First-principles data

Q: What does PBE give for the (100) facet of petříčekite (CuSe2) (d_slab = 12.7 Å)?
A: The average DOS within approximately ±0.2 eV of the Fermi level is 0.520 states/eV per atom.

Task: estimate the r2SCAN result for a neutral oxygen monovacancy (V_O) (site 1 of 9) in wollastonite (CaSiO3) [P-1] (cell size N_atoms = 30).
Answer: average nearest-neighbor outward relaxation at the defect site -0.262 Å and max. displacement of host atoms 0.299 Å